* Ge3Si [Cm, #8], neutral missing Si atom (v_Si) (site 1 of 3), supercell size: 36 atoms: DFT (LDA) (remark: doubtful) total spin moment per cell 0.242 μ_B, maximum local spin moment 0.033 μ_B